{"compound": "barium metatantalate", "space_group": "No. 12", "method": "r2SCAN + SOC", "spin splitting of the valence band [meV]": 0.00, "linear spin-splitting coefficient for holes [eV Å]": 0.00, "SOC-induced conduction-band spin splitting [meV]": 0.00, "spin-splitting strength α in the conduction band [eV Å]": 0.00}